Simulation summary

formula, system, theory, remark, result
wurtzite aluminum nitride, "C_N, q = -1, defect density 1×10²⁰ cm⁻³, without phonon-carrier scattering, orientational average", HSE06 (partly with r²SCAN force constants) + T-matrix and Boltzmann transport, the same calculation in r2SCAN missed its lab check on dopants that give free carriers; the defect's scattering is probably a little low; the change in the bonds probably reaches beyond the atoms calculated, lattice thermal conductivity reduction at 300 K 12 %; additional thermal resistivity at 300 K 0.40 m K/kW
CHC(ads) on O-precovered Ir(111) with an O areal density of 7.8 × 10^14 cm⁻², in-plane cell area 1.03 nm², rev-vdW-DF2, this method missed its lab check on clean surfaces, formation energy relative to CH4(g) and H2(g) 3.76 eV; change in adsorption energy relative to the clean surface (positive = weaker binding) 1.26 eV
V_ZnH_2 near the interface of amorphous HfO2 on amorphous InGaZn4O7, "within non-crystalline InGaZn4O7, 2.2 Å from interface no. 1", HSE06, one site in one model; the defect moves or rebonds away from this site; includes a wider rearrangement of the stack; the passivant doesn't stay bonded at the defect; not checked against measurements, "binding energy (positive if bound) relative to 2 separate atoms of interstitial H 5.8 Å into the amorphous InGaZn4O7, Fermi level at the VBM of amorphous InGaZn4O7 1.33 eV; BE (positive if bound) vs. 2 separate interstitial H 5.8 Å into a-InGaZn4O7, E_F at the a-InGaZn4O7 gap centre 2.04 eV"
CH2OH* → CHOH* + H* on Co/Si-terminated CoSi(100), -, rev-vdW-DF2, -, "C-H bond length in the transition state (breaking bond) 1.72 angstrom; imaginary frequency of the transition state (magnitude, rigid slab) 563 cm⁻¹; q_Bader(ads) at the TS -0.69 e; change in forward activation energy on including zero-point energy -0.16 eV"
an isolated pair of neutral Sc and Pd atoms, lowest electronic state found, scalar-relativistic r²SCAN, -, HOMO energy at 2 Å -3.54 eV
amorphous HfO2 between TaN(001) electrodes with 4.8 more O per nm², model's only Ta atom bonded to five N in the electrode in a stack, PBEsol on r²SCAN geometries, "atoms' shifts narrowly missed their lab check; one small model of the interface; the stack has a lower, rebuilt form", "Ta 4f ΔBE (initial state, ref. mean line inside the electrode) -0.33 eV"
reduced-density amorphous InGaZnO4 (ρ = 5.53 g cm⁻³), "O atom (bonded to 1 In, 1 Ga and 1 Zn; 3.76 Å from the defect) at an O vacancy (charge +2; the missing O was bonded to 3 In and 1 Ga; nearest metals Ga at 2.1 Å, In at 2.4 Å, In at 2.4 Å, In at 2.6 Å and In at 3.1 Å)", LAK on r²SCAN geometries, such values missed their lab check; a learned potential made the glass, ¹⁷O NMR quadrupolar coupling parameter C_Q 3.74 MHz
Ga-Zn-O in the amorphous phase (Ga:Zn at. ratio 2:1), "O atom (bonded to 2 Ga and 2 Zn; to 2 Ga and 1 Zn without the defect; 2.82 Å from the defect) at an O vacancy (charge +2; the missing O was bonded to 2 Ga and 2 Zn; nearest metals Ga at 1.8 Å, Zn at 2.3 Å, Zn at 2.6 Å, Ga at 2.6 Å and Zn at 3.0 Å)", LAK on r²SCAN geometries, such values missed their lab check; a learned potential made the glass; includes a lasting rearrangement of the glass, ¹⁷O NMR quadrupolar coupling parameter C_Q -2.80 MHz